1. Fe2CoAl2Ga2 (Fmmm), (1,1) superlattice: r2SCAN average nearest-neighbor distance around Ga (CN = 6) 2.439 Å